With MACE-MPA-0 (machine-learned potential), we obtain for triclinic indium aluminum gallium nitride In<sub>2</sub>AlGa<sub>3</sub>N<sub>6</sub> (space group P1) a lowest optical phonon at the zone centre (negative if imaginary) of 100.1 cm⁻¹.

With GGA-PBEsol, we obtain for tetragonal HfTiZnCu intermetallic (space group P4mm) a lowest optical phonon at the zone centre (negative if imaginary) of 132.2 cm⁻¹, a resistivity from phonons at 300 K (in the basal plane) of 19.91 μΩ cm, a resistivity from phonons at 300 K (along c) of 43.55 μΩ cm, an electron-phonon coupling constant λ of 0.279 and an electrons' mean free path at 300 K of 6.901 nm.

Calculations on ZrTaFe2 (space group P4/mmm) with r²SCAN yield a lowest optical phonon at the zone centre (negative if imaginary) of 101.1 cm⁻¹.

Calculations on hexagonal rubidium scandium oxide RbScO<sub>2</sub> (space group P6<sub>3</sub>/mmc) (at 3 GPa) with GGA-PBEsol yield a lowest optical phonon at the zone centre (negative if imaginary) of 74.87 cm⁻¹, a mean electronic relative permittivity of 4.154, a long-wavelength refractive index (mean over directions) of 2.038 and a birefringence (extraordinary less ordinary index) of -0.124.

With HISS, we obtain for L12 MnNi<sub>3</sub> (space group Pm-3m) (+2% uniaxial strain along [001]) (remark: doubtful: the run may have ended in a false, metastable or unconverged electronic or spin state) a lowest optical phonon at the zone centre (negative if imaginary) of 203.9 cm⁻¹.

With GGA-PBEsol, we obtain for rhombohedral scandium yttrium oxide Sc<sub>3</sub>YO<sub>6</sub> (space group R-3) a lowest optical phonon at the zone centre (negative if imaginary) of 92.69 cm⁻¹, a mean electronic relative permittivity of 4.556, a long-wavelength refractive index (mean over directions) of 2.135 and a birefringence (extraordinary less ordinary index) of 0.018.

With r2SCAN+rVV10, we obtain for trigonal Zr<sub>2</sub>S<sub>3</sub>Te (space group P3m1) (+0.5% biaxial strain in the (0001) plane) a lowest optical phonon at the zone centre (negative if imaginary) of 26.17 cm⁻¹.

With PET-OMAD-S (machine-learned potential), we obtain for rhombohedral Ir<sub>4</sub>Bi<sub>4</sub>TeSe<sub>3</sub> (space group R3) a lowest optical phonon at the zone centre (negative if imaginary) of 72.15 cm⁻¹.

Calculations on tetragonal copper zinc gallium telluride CuZn<sub>2</sub>GaTe<sub>4</sub> (space group I-42m) (+0.8% biaxial strain in the (100) plane) with r²SCAN yield a lowest optical phonon at the zone centre (negative if imaginary) of 58.83 cm⁻¹.

With GGA-PBEsol, we obtain for monoclinic MgZn<sub>3</sub>S<sub>2</sub>Te<sub>2</sub> (space group C2) (-0.8% uniaxial strain along [100]) a lowest optical phonon at the zone centre (negative if imaginary) of 63.94 cm⁻¹.

Calculations on orthorhombic WPdPt intermetallic (space group Cmcm) with HSE06 yield a lowest optical phonon at the zone centre (negative if imaginary) of 83.96 cm⁻¹.

With GGA-PBEsol, we obtain for tetragonal VPd<sub>3</sub>Cu<sub>2</sub> intermetallic (space group P4/mmm) a lowest optical phonon at the zone centre (negative if imaginary) of 88.39 cm⁻¹, a resistivity from phonons at 300 K (in the basal plane) of 15.88 μΩ cm, a resistivity from phonons at 300 K (along c) of 23.60 μΩ cm, an electron-phonon coupling constant λ of 0.414 and an electrons' mean free path at 300 K of 5.784 nm.

With GGA-PBEsol, we obtain for CdZnS2 (space group Pmn21) (on the lattice of HgZnS2) a lowest optical phonon at the zone centre (negative if imaginary) of 49.27 cm⁻¹.

With HSE12s, we obtain for rhombohedral Ge<sub>3</sub>Si<sub>5</sub> (space group R3m) (+0.8% uniaxial strain along [0001]) a lowest optical phonon at the zone centre (negative if imaginary) of 66.63 cm⁻¹.

With EAM (force field), we obtain for tetragonal TaAu intermetallic (space group P4/nmm) (-2.4% uniaxial strain along [100]) a lowest optical phonon at the zone centre (negative if imaginary) of 43.50 cm⁻¹.

With r²SCAN, we obtain for tetragonal GaAl<sub>2</sub>BN<sub>4</sub> (space group I-4) (at 2 GPa) a lowest optical phonon at the zone centre (negative if imaginary) of 290.3 cm⁻¹, a mean lattice thermal conductivity at 300 K of 77.96 W/(m K), a lattice thermal conductivity across the c axis at 300 K of 81.48 W/(m K), a lattice thermal conductivity along the c axis at 300 K of 70.90 W/(m K) and a mean lattice thermal conductivity at 300 K with a single isotope of each element of 83.05 W/(m K).

With PET-OMat-S (machine-learned potential), we obtain for trigonal Ru<sub>2</sub>CuAl<sub>9</sub> intermetallic (space group P-3m1) a lowest optical phonon at the zone centre (negative if imaginary) of 80.51 cm⁻¹.

Calculations on triclinic CuAgIn<sub>2</sub>Se<sub>2</sub>Te<sub>2</sub> (space group P1) with PET-OMat-S (machine-learned potential) yield a lowest optical phonon at the zone centre (negative if imaginary) of 38.66 cm⁻¹.

Calculations on tetragonal MgHf<sub>2</sub>Au<sub>3</sub> intermetallic (space group P4/mmm) with HSE06 yield a lowest optical phonon at the zone centre (negative if imaginary) of 47.95 cm⁻¹.

Calculations on cubic zinc scandium oxide Zn<sub>2</sub>Sc<sub>6</sub>O (space group Fm-3m) with MACE-MPA-0 (machine-learned potential) yield a lowest optical phonon at the zone centre (negative if imaginary) of -90.71 cm⁻¹.

With CHGNet 0.3.0 (machine-learned potential), we obtain for orthorhombic niobium ruthenium oxide NbRuO<sub>4</sub> (space group Cmmm) a lowest optical phonon at the zone centre (negative if imaginary) of -141.4 cm⁻¹.

With GGA-PBEsol, we obtain for tetragonal Al<sub>4</sub>AsS<sub>3</sub> (space group I4/mmm) (+3.6% uniaxial strain along [001]) a lowest optical phonon at the zone centre (negative if imaginary) of -79.81 cm⁻¹.

With MACE-MPA-0 (machine-learned potential), we obtain for tetragonal magnesium gallium silicide MgGa<sub>2</sub>Si<sub>2</sub> (space group I4/mmm) a lowest optical phonon at the zone centre (negative if imaginary) of -77.26 cm⁻¹.

Calculations on SbRh3 (space group Pm-3m) with GGA-PBEsol yield a lowest optical phonon at the zone centre (negative if imaginary) of 123.0 cm⁻¹.